Simulation summary

1. Fe(C₃H₄N₂)₂(OH)(H₂O)₃²⁺ (aq), octahedral, sextet, ligand bound by 2 ring N, protonated at ring N ×2; ligand, in any protonation state: pyrazole: ωB97M-V/SMD//B3LYP-D4 with no outer waters Fe–N(ring) Wiberg bond index 0.29, Wiberg index for the iron–hydroxide bond 0.65, smallest Fe–O(water) Wiberg bond index (WBI) 0.16, highest WBI among the Fe–H2O bonds 0.19